Bi$_{2}$AgS$_{3}$F (P2$_{1}$/m, No. 11) / HSE06 (remark: doubtful: it relaxed to a cell whose proportions differ from the given one's by over 8%) / theoretical largest gap near E$_{F}$ 1.718 eV / theoretical electronic gap between occupied and empty levels 1.718 eV